First-principles data

Crystal  System  Theory  Remark  Result
low-cristobalite SiO2(101) carrying 4.9 single silanol (≡Si–OH) sites per nm²  etch step (*O)2Si(OH)2 + H2O(g) + NH3(g) → (*O)Si(OH)3 + *OH + NH3(g) (H2O breaking the Si-O back bond, with NH3 as the proton's relay; once the site has reacted with 1 H2O), 1.63 nm² cell  HSE06-D3(BJ)//r2SCAN+rVV10  not checked against measurements; a better way to the gas may need less  desorption energy of the gaseous product 0.74 eV
amorphous HfO2 surface with an OH density of 6.7 nm⁻²  etch step *Hf + *OH + HF(g) → *Hf-F + H2O(g) (HF turning OH into H2O), 1.19 nm² cell  HSE06-D3(BJ)//r2SCAN+rVV10  not checked against measurements; a better way to the gas may need less; one patch of a glass that a learned potential made; other bonds change too  desorption energy of the gaseous product 0.85 eV
otherwise clean 2×1-reconstructed Si(001) with one P atom at the closest like top site that shares no bond with the site  reaction H* + H* → H2(g) (recombinative desorption) at neighbouring atoms of two dimers in one row (Si-H and Si-H), 2.36 nm² cell  RPBE//r2SCAN+rVV10  not checked against measurements; a bare dimer is flat rather than buckled in some state; includes a rearrangement after desorption  desorption energy of the gaseous product -0.44 eV
Mo(110) with 0.9 Cl per nm² on its terrace  etch step *MoCl3 + *Cl → MoCl4(g) (the Mo is an adatom, and takes Cl from the terrace), 1.12 nm² cell  RPBE//r2SCAN+rVV10  not checked against measurements; the open-shell product is less sure  desorption energy of the gaseous product (from its lowest adsorbed form found) 3.57 eV
Si(111) with a full layer of H, one on each top Si atom  etch step (*Si)SiCl3 + HCl(g) → *SiH + SiCl4(g) (HCl breaking the last Si-Si back bond; once the site has reacted with 2 HCl), 1.15 nm² cell  HSE06-D3(BJ)//r2SCAN+rVV10  not checked against measurements; a better way to the gas may need less; other bonds change too; the product probably lies well above its usual form  desorption energy of the gaseous product 0.47 eV
α-Al2O3 (0001), clean surface  etch step *OH + *OH → *O + H2O(g) (H2O forming from OH and a neighbouring OH; once the site has reacted with 2 HF), 1.37 nm² cell  r2SCAN+rVV10  not checked against measurements; a better way to the gas may need less  desorption energy of the gaseous product 1.40 eV
Cl-terminated Si(001)-(2×1)  reaction Ge2H6(g) + Cl* → GeH3* + GeH3Cl(g) (exchange with a surface group; the two bonds swap partners) at a surface Ge atom next to Si, 2.36 nm² cell  rev-vdW-DF2//r2SCAN+rVV10  not checked against measurements; includes a rearrangement after desorption  desorption energy of the gaseous product -0.14 eV
(110)-oriented germanium in which every top surface atom carries one H atom  etch step (*Ge)(*GeH)2GeH + HBr(g) → (*Ge)(*GeH)2GeBr + H2(g) (HBr replacing H), 1.36 nm² cell  RPBE//r2SCAN+rVV10  not checked against measurements; includes a rearrangement after desorption  desorption energy of the gaseous product -0.82 eV
Ru(0001) bearing 4.0 terrace Cl per nm²  etch step *RuO3 + *Cl → RuO3Cl(g) (the Ru is an adatom, and takes Cl from the terrace), 1.01 nm² cell  rev-vdW-DF2//r2SCAN+rVV10  not checked against measurements; a structure isn't fully relaxed; the open-shell product is less sure  desorption energy of the gaseous product (from its lowest adsorbed form found) 5.32 eV
W(110) bearing 0.9 terrace Br per nm²  etch step *WBr + *Br → WBr2(g) (the W is an adatom, and takes Br from the terrace), 1.13 nm² cell  r2SCAN+rVV10  not checked against measurements; the open-shell product is less sure  desorption energy of the gaseous product 7.08 eV
4H-SiC(0001), with one OH on each top Si atom  reaction O-H* + Hf(NMe2)4 → O-Hf(NMe2)3* + HNMe2 (first ligand exchange), 0.98 nm² cell  RPBE//r2SCAN+rVV10  not checked against measurements; includes a rearrangement after desorption; on the hexagonally stacked one of this polytype's two terraces; other bonds change too  desorption energy of the gaseous product -1.76 eV
beta-Si3N4 (0001) surface bearing 6.0 OH and 6.0 NH per nm²  etch step (*N)2(*NH)SiF + HF(g) + H2O(g) → (*N)(*NH)SiF2 + *NH + H2O(g) (HF breaking the Si-N back bond (to *N), with H2O as the proton's relay), 1.50 nm² cell  rev-vdW-DF2//r2SCAN+rVV10  not checked against measurements; a better way to the gas may need less; the surface is metastable, as it has a lower form  desorption energy of the gaseous product 0.48 eV
Ir(111) bearing 1.0 terrace F per nm²  etch step *Ir + *F → IrF(g) (the Ir is an adatom, and takes F from the terrace), 1.02 nm² cell  RPBE//r2SCAN+rVV10  not checked against measurements; its electronic state is in doubt; the open-shell product is less sure  desorption energy of the gaseous product 3.80 eV
fluorinated wurtzite ZnO(10-10), with 11.9 F per nm²  ligand transfer F* + HCl → Cl* + HF, which hands Cl to a top Zn atom (originally bonded to 4 F and 1 O), 1.34 nm² cell  HSE06-D3(BJ)//r2SCAN+rVV10  not checked against measurements; includes a rearrangement after desorption; the surface is metastable, as it has a lower form  desorption energy of the gaseous product -0.12 eV
Pt(111) bearing 3.7 terrace O per nm²  etch step *PtO + *O → PtO2(g) (the Pt is an adatom, and takes O from the terrace), 1.07 nm² cell  RPBE//r2SCAN+rVV10  not checked against measurements; a structure isn't fully relaxed; its electronic state is in doubt  desorption energy of the gaseous product (from its lowest adsorbed form found) 1.14 eV
otherwise clean 2×1-reconstructed Si(001) with one Sb atom at the closest like top site that shares no bond with the site  reaction H* + H* → H2(g) (recombinative desorption) at neighbouring atoms of two dimers in one row (Si-H and Si-H), 2.36 nm² cell  HSE06-D3(BJ)//r2SCAN+rVV10  not checked against measurements; a bare dimer is flat rather than buckled in some state; includes a rearrangement after desorption  desorption energy of the gaseous product -0.17 eV